First-principles data

- trigonal BiIn2Te3 (P-3m1, no. 164): r2SCAN+rVV10 bulk modulus 43 GPa
- cubic CaHg3Se4 (P-43m, no. 215): r2SCAN+rVV10 volume 30.4 Å³/atom
- CaBi2Ta2O9 (Cmc21): DFT-HSE06 computed least direct gap 4.33 eV
- tetragonal PrIr2Ga2 (P4/nmm, no. 129): DFT-r2SCAN formation energy -0.80 eV/atom
- Cu3MnTe4 (P-43m): r2SCAN+rVV10 volume 23.8 Å³/atom
- orthorhombic V3GeN (Cmcm, no. 63), v_N (q = 0): DFT-PBEsol change of the net moment by a vacancy 0.00 μB
- antipolar orthorhombic ZrO2, (111) surface plane: DFT-r2SCAN surface energy 1.49 J/m2; vs experiment: ZrO2 (monoclinic, P21/c): mean surface energy 1.9 J/m² (surface enthalpy, derived from calorimetric data)
- AuO (C2/m): DFT-r2SCAN volume 16.0 Å³/atom
- tetragonal SrGdBi (P4/nmm, no. 129): r2SCAN+rVV10 surface energy of the lowest termination of the easiest face 0.47 J/m², work function of the lowest termination of the easiest face 2.25 eV
- tetragonal CaLaAlO4 (I4mm, no. 107): r2SCAN+rVV10 bulk modulus 173 GPa
- LiInCr4S8 (F-43m): r2SCAN+U density 3.66 g/cm³, energy above competing phases -39 meV/atom
- orthorhombic InAl2N3 (Cmc2_1, no. 36): the study of doping limits (r2SCAN, against HSE06's band edges) n-type doping limit below the conduction-band bottom -0.60 eV, p-type doping limit above the valence-band top 0.35 eV, lower doping limit -0.60 eV
- triclinic BaZnP2O7 (P-1, no. 2): DFT-HSE06 computed least direct gap 6.59 eV
- orthorhombic La2MgO4 (Cmce, no. 64): DFT-HSE06 computed least direct gap 4.67 eV
- monoclinic La16RuO16Se3S8 (Cm, no. 8): DFT-r2SCAN shear modulus 34 GPa, Young's modulus 88 GPa
- monoclinic LiBiGe3Te5 (Cm, no. 8): DFT-r2SCAN bulk modulus 27 GPa